r2SCAN+rVV10 predicts that a surface Si atom (bonded to 3 N, and to As of the adsorbate; 0.3 Å below the adsorbate-free surface's top heavy atom) beside reacted AsH3 (split into AsH (on N and Si), H (on Si) and H (on N)) on β-Si3N4 (0001) surface without adsorbates (areal coverage of 0.67 per square nanometer) (remark: the surface is metastable, as it has a lower form; other products may be lower) has a length of the shortest silicon–nitrogen bond of 1.71 Å, a distance from Si to its farthest bonded N neighbor of 1.77 Å and a Si–As bond length to the adsorbate of 2.25 Å.